Simulation summary

tetragonal In4MgLi3 in P-4m2, tetragonal
functional: DFT-LDA
average DOS within approximately ±0.2 eV of the Fermi level: 0.383 states/eV per atom

rhombohedral Zn4Ir3 in R-3m, rhombohedral
functional: HSE06 hybrid DFT
average DOS within approximately ±0.2 eV of the Fermi level: 0.430 states/eV per atom
arithmetic mean of the Voigt and Reuss shear moduli: 49.48 GPa
E_Hill: 135.4 GPa
second-order elastic constant C11: 264.3 GPa
second-order elastic constant C12: 151.8 GPa
second-order elastic constant C13: 113.5 GPa